Computed values

| crystal | system | method | remark | mean ICOHP of the intact back bonds to La before the modification (surface O bonded to 1 H of the added atoms) [eV] | mean ICOHP of the intact back bonds to La after the modification (surface O bonded to 1 H of the added atoms) [eV] |
|---|---|---|---|---|---|
| rearranged hydroxylated (OH-terminated) hexagonal La₂O₃(0001) surface at an adsorbed HF coverage of 5.0 nm⁻² | periodic surface cell, 1.20 nm² in area | r2SCAN+rVV10 | a rebuilt layer, which a real surface needn't reach; from a provisional projection | -2.82 | -1.79 |